Relaxed structures from a DFT study of P on In's site next to P on In's site in InP (F-43m)

They can include metastable forms, forms that only their symmetry keeps from distorting, and reference structures, such as a clean host or a free molecule. Many lattices were held, and may come from another functional. Learned potentials proposed many of the starting structures, and made any amorphous part.

A supercell with the defect (30 In and 34 P atoms), relaxed in r2SCAN:
64
Lattice="0 0 11.8134 0 11.8135 0 -11.8135 0 0" pbc="T T T"
In -5.898 5.886 0.004
In -2.953 2.92 0.077
P -11.76 0.066 0.159
P -10.373 7.391 1.399
P -4.397 7.436 1.433
P -7.49 10.312 1.362
P -1.379 10.574 1.364
P -10.562 1.491 1.475
P -4.489 1.463 1.491
P -7.433 4.404 1.469
P -1.51 4.463 1.492
In -3.009 5.924 2.949
In -8.888 5.952 2.904
In -11.774 8.937 2.859
In -5.919 8.896 2.875
In -8.909 11.808 2.876
In -2.949 0.068 2.957
In -5.944 2.965 2.969
In -0.071 3.044 3.032
P -1.463 7.416 4.346
P -7.401 1.44 4.416
P -7.335 7.371 4.362
P -10.326 10.346 4.396
P -4.381 10.324 4.413
P -1.494 1.501 4.481
P -4.431 4.405 4.457
P -10.328 4.485 4.454
In -8.802 8.863 5.824
In -8.868 2.945 5.896
In -5.908 5.906 5.906
In -0.074 5.91 5.906
In -2.917 8.802 5.913
In -5.852 11.798 5.922
In -0.004 11.792 5.904
In -2.966 2.949 5.985
P -10.347 7.422 7.335
P -10.329 1.458 7.373
P -7.384 4.414 7.385
P -4.396 7.335 7.393
P -7.363 10.327 7.364
P -4.312 1.372 7.493
P -1.479 4.406 7.468
P -1.269 10.146 7.458
P -10.956 9.466 7.947
In -5.88 8.849 8.819
In -11.758 2.9 8.909
In -5.896 2.905 8.88
In -8.881 5.9 8.883
In -8.925 11.726 8.868
In -2.899 5.954 8.984
In -2.759 11.66 9.02
P -10.642 10.173 10.007
P -1.322 7.533 10.156
P -7.441 1.443 10.329
P -7.362 7.368 10.307
P -4.407 4.377 10.358
P -10.381 4.459 10.37
P -4.432 10.306 10.367
P -1.289 1.339 10.618
In -9.007 8.855 11.602
In -0.14 5.984 11.747
In -2.825 8.821 11.697
In -8.932 2.929 11.786
In -5.943 11.802 11.795

A supercell with the defect (30 In and 34 P atoms), relaxed in HSE06:
64
Lattice="0 0 11.8134 0 11.8135 0 -11.8135 0 0" pbc="T T T"
In -5.899 5.886 0.004
In -2.956 2.923 0.079
P -11.768 0.076 0.165
P -10.369 7.395 1.399
P -4.398 7.435 1.434
P -7.489 10.311 1.36
P -1.379 10.582 1.369
P -10.567 1.488 1.476
P -4.49 1.464 1.492
P -7.434 4.403 1.468
P -1.511 4.464 1.494
In -3.007 5.926 2.95
In -8.889 5.95 2.904
In -11.771 8.939 2.858
In -5.92 8.896 2.875
In -8.908 11.805 2.876
In -2.951 0.07 2.96
In -5.944 2.965 2.971
In -0.076 3.041 3.034
P -1.461 7.418 4.345
P -7.402 1.441 4.416
P -7.336 7.37 4.362
P -10.324 10.346 4.396
P -4.382 10.324 4.414
P -1.495 1.499 4.485
P -4.431 4.407 4.456
P -10.329 4.482 4.452
In -8.801 8.862 5.824
In -8.867 2.944 5.898
In -5.907 5.906 5.906
In -0.074 5.909 5.903
In -2.916 8.801 5.911
In -11.809 11.794 5.905
In -5.853 11.797 5.923
In -2.967 2.949 5.986
P -10.343 7.42 7.328
P -10.327 1.459 7.378
P -7.384 4.414 7.385
P -4.395 7.337 7.392
P -7.363 10.324 7.364
P -4.313 1.372 7.494
P -1.479 4.406 7.468
P -1.265 10.151 7.451
P -10.959 9.463 7.939
In -5.878 8.849 8.818
In -11.756 2.902 8.911
In -5.896 2.903 8.882
In -8.878 5.9 8.883
In -8.928 11.717 8.867
In -2.899 5.953 8.984
In -2.755 11.66 9.022
P -10.646 10.168 9.999
P -1.327 7.53 10.163
P -7.443 1.44 10.326
P -7.36 7.367 10.306
P -4.408 4.377 10.358
P -10.381 4.46 10.369
P -4.43 10.308 10.366
P -1.291 1.344 10.624
In -9.007 8.854 11.594
In -2.828 8.822 11.698
In -8.933 2.927 11.783
In -0.138 5.984 11.751
In -5.943 11.803 11.795

A supercell with the defect (30 In and 34 P atoms), relaxed in PBEsol:
64
Lattice="0 0 11.8134 0 11.8135 0 -11.8135 0 0" pbc="T T T"
In -5.899 5.887 0.003
P -11.75 0.033 0.129
In -2.948 2.918 0.079
P -10.372 7.393 1.398
P -4.393 7.434 1.428
P -7.486 10.313 1.376
P -1.382 10.558 1.356
P -10.552 1.482 1.46
P -4.488 1.462 1.49
P -7.43 4.405 1.468
P -1.503 4.467 1.486
In -3.006 5.922 2.946
In -8.886 5.952 2.9
In -11.772 8.936 2.862
In -5.912 8.892 2.878
In -8.914 11.808 2.887
In -2.944 0.067 2.955
In -5.943 2.964 2.97
In -0.06 3.036 3.019
P -1.463 7.415 4.344
P -7.401 1.44 4.418
P -10.326 4.485 4.448
P -7.334 7.369 4.362
P -10.33 10.343 4.411
P -4.379 10.324 4.415
P -1.486 1.5 4.477
P -4.429 4.405 4.455
In -8.804 8.851 5.83
In -8.869 2.945 5.895
In -5.906 5.904 5.905
In -0.071 5.908 5.903
In -2.916 8.799 5.914
In -5.861 11.79 5.925
In -0.018 11.782 5.919
In -2.964 2.947 5.98
P -10.353 7.424 7.344
P -10.333 1.457 7.372
P -7.384 4.414 7.383
P -4.396 7.333 7.395
P -7.379 10.324 7.374
P -4.315 1.371 7.486
P -1.481 4.407 7.467
P -1.277 10.135 7.48
P -10.95 9.484 7.948
In -5.881 8.849 8.819
In -11.758 2.902 8.908
In -5.89 2.906 8.878
In -8.879 5.9 8.882
In -8.932 11.737 8.875
In -2.892 5.958 8.987
In -2.769 11.666 9.023
P -10.671 10.21 10.04
P -1.303 7.558 10.129
P -7.436 1.446 10.328
P -7.368 7.376 10.311
P -4.4 4.379 10.358
P -10.384 4.463 10.369
P -4.437 10.305 10.371
P -1.286 1.334 10.61
In -9.006 8.873 11.614
In -0.142 5.996 11.74
In -2.822 8.816 11.692
In -8.93 2.93 11.785
In -5.946 11.8 11.799

A supercell with the defect (30 In and 34 P atoms), relaxed in RPBE:
64
Lattice="0 0 11.8134 0 11.8135 0 -11.8135 0 0" pbc="T T T"
In -5.897 5.889 0.004
P -11.733 0.037 0.141
In -2.943 2.911 0.072
P -10.373 7.392 1.393
P -4.385 7.442 1.42
P -7.495 10.31 1.367
P -1.371 10.568 1.353
P -10.556 1.485 1.471
P -4.489 1.461 1.487
P -7.43 4.405 1.467
P -1.507 4.473 1.48
In -3.012 5.925 2.946
In -8.885 5.957 2.898
In -11.77 8.939 2.858
In -5.911 8.902 2.869
In -8.912 11.809 2.886
In -2.945 0.066 2.953
In -5.943 2.965 2.97
In -0.063 3.053 3.025
P -1.461 7.418 4.34
P -7.397 1.438 4.42
P -7.326 7.371 4.357
P -10.327 10.343 4.411
P -4.38 10.326 4.418
P -1.491 1.505 4.476
P -4.429 4.404 4.457
P -10.321 4.491 4.455
In -8.801 8.845 5.831
In -8.867 2.942 5.897
In -5.908 5.904 5.908
In -0.083 5.906 5.906
In -2.919 8.798 5.912
In -5.859 11.796 5.935
In -0.026 11.784 5.911
In -2.97 2.946 5.987
P -10.359 7.415 7.347
P -10.335 1.454 7.37
P -7.384 4.413 7.388
P -4.396 7.332 7.396
P -7.384 10.329 7.381
P -4.303 1.36 7.501
P -1.483 4.403 7.473
P -1.274 10.126 7.478
P -10.954 9.474 7.947
In -5.88 8.852 8.818
In -11.756 2.898 8.909
In -5.888 2.902 8.876
In -8.882 5.897 8.889
In -8.956 11.725 8.893
In -2.885 5.966 8.993
In -2.75 11.658 9.033
P -10.714 10.195 10.046
P -1.279 7.582 10.101
P -7.442 1.443 10.326
P -7.367 7.378 10.312
P -4.396 4.379 10.357
P -10.388 4.462 10.376
P -4.433 10.303 10.375
P -1.268 1.327 10.62
In -9.021 8.876 11.598
In -0.154 6.007 11.729
In -2.802 8.817 11.685
In -8.932 2.926 11.789
In -5.947 11.799 11.797
